Computed values

Sn₂MgO₃, atomically thin sheet; PBE; valence band maximum below the vacuum level 4.91 eV
HfTiS2Se2, sheet, +1.5% uniaxial strain along a shortest lattice vector, other dimensions held; PBE (remark: doubtful); valence band maximum below the vacuum level 5.72 eV
BiSb₃Te₆, atomically thin sheet, strained +1.5% along both in-plane axes; PBEsol; valence band maximum below the vacuum level 5.13 eV
Sb (antimony), atomically thin sheet; HSE06@PBE; valence band maximum below the vacuum level 5.12 eV
ZnHgCl₄, atomically thin sheet, uniaxially strained in-plane by +1.5%, normal to a shortest lattice vector; PBE; valence band maximum below the vacuum level 7.54 eV
ScSbSeTe₂, atomically thin sheet, uniaxial Δa/a0 = -1%, with a the shortest lattice vector; LDA (remark: doubtful: the k-points may have missed a band edge, or a crossing of bands); valence band maximum below the vacuum level 6.00 eV
TiSSe, sheet, on the lattice of ZrSSe; PBE (remark: doubtful); valence band maximum below the vacuum level 5.64 eV
GeSc₂SeTe₃, atomically thin sheet, strained +0.5% along both in-plane axes; HSEsol (remark: doubtful); valence band maximum below the vacuum level 4.84 eV